Compound  Space group  Case  Functional  Result
cubic HfK₂O₆Te  Fm-3m  under uniaxial strain of -1.2% in the [001] direction  r²SCAN+D3(BJ)  softest optical mode frequency at q = 0 (negative if unstable) 134.3 cm-1; mean high-frequency relative permittivity 3.826; long-wavelength index of refraction (isotropic average) 1.956; birefringence n∥ − n⊥ relative to the optic axis -0.005
tetragonal Mo₃Nb  P4/mmm  -  PET-OMAD-S (machine-learned potential)  heat of formation -0.07 eV atom⁻¹